Compound, Case, Theory, Remark, "O 1s binding energy shift without final-state effects, relative to the O average in the defect-free film [eV]", "Initial-state contribution to the O 1s binding energy shift, referenced to the same atom with no defect present [eV]"
low-density a-InGaZnO₄ (ρ = 5.24 g/cm³), "O atom (bonded to 1 In, 1 Ga and 1 Zn; 3.38 Å from the defect) at an O vacancy (charge 0; the missing O was bonded to 2 In and 2 Zn; nearest metals In at 1.5 Å, Zn at 2.3 Å, In at 2.3 Å, Zn at 3.3 Å and Ga at 3.4 Å)", DFT-r2SCAN, not checked against measurements; a learned potential made the glass; with the core hole its sign may differ, 0.29, 0.20
"amorphous mixed oxide of indium, gallium and zinc in the atomic proportions 1:3:6", "O atom (bonded to 1 In, 1 Ga and 1 Zn; 3.80 Å from the defect) at an O vacancy (charge 0; the missing O was bonded to 2 In, 1 Ga and 1 Zn; nearest metals Zn at 1.8 Å, In at 1.8 Å, Ga at 2.3 Å, In at 2.6 Å and Zn at 3.3 Å)", DFT-r2SCAN, not checked against measurements; a learned potential made the glass; it may ionize in a larger cell; with the core hole its sign may differ, -0.42, -0.12
"amorphous mixed oxide of indium, gallium and zinc in the atomic proportions 3:1:1", "O atom (bonded to 3 In and 1 Zn; to 2 In and 1 Zn without the defect; 1.91 Å from the defect) at an O vacancy holding one H (charge -1; as H on metal; the missing O was bonded to 2 In and 1 Zn; nearest metals In at 1.6 Å, In at 2.1 Å, In at 2.2 Å, Zn at 2.6 Å and Zn at 3.1 Å)", DFT-r2SCAN, "not checked against measurements; a learned potential made the glass; it may ionize in a larger cell; metals trap two of the electrons, and in HSE06 such forms are almost never as stable as charge +1; without the cell's charged background, about 0.2 eV higher per unit of positive charge; with the core hole its sign may differ", -0.27, 0.07